r2SCAN+rVV10//rev-vdW-DF2 predicts that CO2 adsorbed on Ni/Si-terminated NiSi(010) (axes b < a < c) (remark: the same calculation in rev-vdW-DF2 missed its lab check on binding energies) has a harmonic Gibbs free energy of adsorption at 10 Pa and 200 °C of -0.16 eV, a harmonic Gibbs free energy of adsorption at 10 Pa and 300 °C of 0.08 eV and a harmonic Gibbs free energy of adsorption at 10 Pa and 400 °C of 0.31 eV.
ωB97M-V/C-PCM//B3LYP-D4 predicts that Si–Cl bond cleavage by OH⁻ in aqueous solution in the Si(OSiH3)2(OH)-Cl cluster model of SiO2 with residual Cl (extra explicit H2O: 3, etchant: 1 mol/L, pathway: direct, no adduct) (remark: this method missed its lab check; the change with temperature is unreliable) has a lg(k/s⁻¹) per bond from Eyring theory at 80 °C and c(etchant) = 1 mol/L of 6.3.
PBEsol on rescaled r2SCAN geometries predicts that a free-standing [010] NW (diameter 0.95 nm) of TiSi2 (space group Fddd, no. 70) (a < b < c setting, 42 atoms per wire unit cell, composition Ti14Si28, T = 300 K, transport along the wire axis) (remark: not checked against measurements; partly reconstructed from the ideal cut) has a ballistic conductance of 3.64 G₀, a ballistic conductance per unit cross-sectional area of 0.398 ×10¹⁵ S/m², a ballistic conductance per unit area relative to bulk of 0.667 and a relative conductivity σ/σ_bulk (constant-τ approximation, same τ for both) of 0.253.
r2SCAN with semicore states gives an O atom (bonded to 3 In at 2.10 to 2.13 Å) in am-In2O3 (melt-quench model no. 2, without defects) (remark: such values missed their lab check; a learned potential made the glass) a nuclear quadrupole coupling constant C_Q of ¹⁷O of 5.23 MHz.